Compound, System, Theory, Remark, Result
manganese at the Σ5 [001](210) symmetrical tilt grain boundary in fcc iridium, "substitutional at Ir site, 3.03 solute atoms/nm²", PBEsol + Landauer transport, the same calculation in r2SCAN missed its lab check on pure metals' clean boundaries; what a magnetic solute adds depends strongly on the functional; may not be converged, specific resistance of one spin channel alone (spin up) 1.06 fΩ m²; specific resistance of one spin channel alone (spin down) 1.15 fΩ m²
"RuO4 adsorbed on Si(100)-(2×1), with one H on each dimer atom", "coverage 0.85 per nm², intact", r²SCAN+rVV10, "the gap nearly closes, so it's sensitive to the cell and method; at best metastable, as a reacted form is lower in r2SCAN+rVV10; a bond of the surface opens", vacuum level shift on adsorption 0.32 eV
Pd(111) with one Pd atom 2.3 Å below the surface replaced by Hf, -, RPBE on rescaled rev-vdW-DF2 geometries, the same calculation in rev-vdW-DF2 missed its lab check on pure metals, "substitution energy (Hf taken from solid Hf, Pd returned to solid Pd) -4.38 eV; segregation energy (from the like site 4.5 Å deep, negative if this site is favored) -0.31 eV"
a parallel bilayer of MoS2 sliding from AbA BcB to AbA CaC stacking, "at +1% biaxial strain, sites lettered from the bottom, anions in capitals", r²SCAN+rVV10, not checked against measurements, energy of a shear domain wall (Frenkel-Kontorova model) 0.902 eV/nm; energy of a tensile domain wall (Frenkel-Kontorova model) 1.474 eV/nm; width of a tensile domain wall (Frenkel-Kontorova model) 6.50 nm